According to OFR2, a (001)-oriented TaPt₂ surface (I4/mmm) (16.8 Å thick film) has a D(E) averaged from about 0.2 eV below to about 0.2 eV above E_F of 0.503 states/eV per atom.

At the rVV10 level, a (100)-oriented Ti₆CN₃ surface (P2₁/m) (8.0 Å thick film) shows a D(E) averaged from about 0.2 eV below to about 0.2 eV above E_F of 0.546 states/eV per atom.

According to r²SCAN+D3(BJ)-ATM+SOC, La3RhAl3Ge2 (P-62m) has a D(E) averaged from about 0.2 eV below to about 0.2 eV above E_F of 0.330 states/eV per atom.

At the OFR2 level, a (112̄0)-oriented VCu₂ surface (P6/mmm) (8.3 Å thick film) shows a D(E) averaged from about 0.2 eV below to about 0.2 eV above E_F of 1.066 states/eV per atom.

At the HSE level, a (100)-oriented La₅Ir₂Zn₅ surface (C2/m) (11.5 Å thick film) shows a D(E) averaged from about 0.2 eV below to about 0.2 eV above E_F of 0.701 states/eV per atom.

According to r²SCAN, a (112̄0)-oriented La₂AgIn₃ surface (P3m1) (7.3 Å thick film) has a D(E) averaged from about 0.2 eV below to about 0.2 eV above E_F of 0.869 states/eV per atom.

According to r²SCAN, the (110) surface of V2Mo (I4/mmm) (6.4 Å film) has a D(E) averaged from about 0.2 eV below to about 0.2 eV above E_F of 1.221 states/eV per atom.

According to r²SCAN+SOC, the (11-20) surface of Mg3Pd (P63/mmc) (6.9 Å film) has a D(E) averaged from about 0.2 eV below to about 0.2 eV above E_F of 0.450 states/eV per atom.